As measured, FeCo (Pm-3m) has an ordered moment of 2.9 μB (for Fe).
Task: estimate the revTPSS result for FeCo (space group R-3m).
Answer: DOS within ~0.2 eV of EF 0.972 states/eV per atom, Fermi-surface average of vF 3.015 10⁵ m/s, degree of spin polarisation around EF -68.05 % and largest atomic spin magnetic moment 2.589 μB

Q: What does optB88-vdW give for hcp tantalum metal (space group #194)?
A: The DOS within ~0.2 eV of EF is 1.290 states/eV per atom and the Fermi-surface average of vF is 4.966 10⁵ m/s.

Task: estimate the LAK result for IrNi2Si6 (space group Immm).
Answer: DOS within ~0.2 eV of EF 0.143 states/eV per atom

Task: estimate the PBEsol result for TaNiGe2 (space group I4/mmm).
Answer: DOS within ~0.2 eV of EF 0.838 states/eV per atom and Fermi-surface average of vF 2.736 10⁵ m/s

Q: What does PBEsol give for TiAl2 (space group #65)?
A: The DOS within ~0.2 eV of EF is 0.440 states/eV per atom.

As measured, Co (phase not stated) has an ordered moment of 1.71 μB (for Co, spin moment, 3d plus 4s, neutron diffraction).
Q: What does PBE give for Co (space group Fd-3m)?
A: The DOS within ~0.2 eV of EF is 1.097 states/eV per atom, the degree of spin polarisation around EF is -74.54 % and the largest atomic spin magnetic moment is 1.895 μB.

Q: What does PBE give for ZrNbSi2 (space group #26)?
A: The DOS within ~0.2 eV of EF is 0.480 states/eV per atom.

Task: estimate the PBE result for AuAgIn3 (space group #5) (remark: doubtful).
Answer: DOS within ~0.2 eV of EF 0.387 states/eV per atom